Simulation summary

## La2Zn6Pb3Si (space group P-6m2)
GGA-PBEsol results
remark: doubtful: the cell and its end members may not have kept one structure
mixing enthalpy with respect to P6/mmm LaZn3Si2 and P6/mmm LaZn3Pb2: 24.48 meV/atom